## GaB4N4P (space group R3m)
DFT-LDA results
theoretical band gap: 0.00 eV

## lithium magnesium zinc antimonide (Li2MgZnSb2) (space group P-4m2)
PET-OMat-S (machine-learned potential) results
formation energy: -0.45 eV per atom

## TlAgGeSe4 (space group I-4)
DFT (PBEsol) results
elastic constant C44: 20.44 GPa
Poisson's ratio (Hill average): 0.283
longitudinal speed of sound in a polycrystal: 2.941 km/s
transverse speed of sound in a polycrystal: 1.619 km/s
elastic Debye temperature: 182.0 K

## Zn5Mg3S5Te3 (space group P3m1)
DFT (PBEsol) results
lowest optical phonon at the zone centre (negative if imaginary): 18.52 cm⁻¹
mean lattice thermal conductivity at 300 K: 3.997 W/(m K)
lattice thermal conductivity across the c axis at 300 K: 5.074 W/(m K)
lattice thermal conductivity along the c axis at 300 K: 1.843 W/(m K)
mean lattice thermal conductivity at 300 K with a single isotope of each element: 4.102 W/(m K)

## Ti3PtZn2 (space group P-3m1)
r2SCAN meta-GGA results
formation energy: -0.43 eV per atom

## Nb3Rh (space group Pm-3n), -2% biaxial strain in the (111) plane
HSE06 hybrid DFT results
lowest optical phonon at the zone centre (negative if imaginary): 111.3 cm⁻¹

## scheelite WCaO4, at 12 GPa
TASK results
theoretical smallest direct gap: 5.174 eV

## Hf2Ti2N3 (space group Imm2)
MACE-MPA-0 (machine-learned potential) results
remark: without LO-TO splitting
highest zone-center phonon: 557 cm⁻¹

## NbC (space group Cmcm)
HSE06 hybrid DFT results
density of states within about 0.2 eV of the Fermi level: 0.250 states/eV per atom
mean Fermi velocity: 7.358 10⁵ m/s

## CsCl3 (space group R-3m)
MACE-MPA-0 (machine-learned potential) results
remark: without LO-TO splitting
highest zone-center phonon: 300 cm⁻¹

## niobium tungsten molybdenum silicide (NbWMo2Si8) (space group P4/mmm)
HSE06 hybrid DFT results
formation energy: -0.49 eV per atom

## CuAlSnTe4 (space group I-4)
r2SCAN meta-GGA results
remark: without LO-TO splitting
highest zone-center phonon: 300 cm⁻¹

## scandium sulfide (Sc3S) (space group Cmcm)
DFT-LDA results
density of states within about 0.2 eV of the Fermi level: 0.920 states/eV per atom

## lanthanum scandium aluminum nitride (LaSc2AlN4) (space group R3m)
HSE06 hybrid DFT results
theoretical band gap: 0.56 eV

## In3SbTe2 (space group Immm), at 2 GPa
HISS+SOC results
volume: 27.8 Å³ per atom

## YCuZn4 intermetallic (space group R3m)
r2SCAN meta-GGA results
density: 7.067 g/cm³
mean distance to the nearest neighbour: 2.705 Å
lattice constant a: 5.179 Å
lattice constant c: 12.56 Å
mean distance from the Cu site to its 6 nearest neighbours: 2.573 Å

## RuPtCuAl3 intermetallic (space group I4/mmm)
PET-MAD-S 1.6 (machine-learned potential) results
formation energy: -0.72 eV per atom

## zinc nickel oxide (Zn5NiO6) (space group C2/m), +3% shear strain between [100] and [010]
HSE06 hybrid DFT results
lowest optical phonon at the zone centre (negative if imaginary): 134.2 cm⁻¹

## Zn2Y intermetallic (space group Fd-3m)
mBEEF results
theoretical band gap: 0.00 eV

## LuNiSiN (space group P4/nmm)
r2SCAN meta-GGA results
volume: 12.9 Å³ per atom

## Ga4GeO4 (space group I-4)
r2SCAN+D3(BJ)-ATM results
hole mass (harmonic mean over directions): 2.257 m_e

## Al2GaB2As5 (space group R3m)
DFT-LDA results
formation energy: -0.06 eV per atom

## Sr6Ag3AlSn2 intermetallic (space group C2), -1% uniaxial strain along [001]
HSE06 hybrid DFT results
density of states within about 0.4 eV of the Fermi level: 0.515 states/eV per atom
energy relative to the unstrained cell: 0.495 meV/atom
uniaxial stress, positive in tension: -0.505 GPa

## lithium silver gold sulfide (Li4AgAu3S4) (space group C2/m)
rev-vdW-DF2 results
electron effective mass: 0.45 electron masses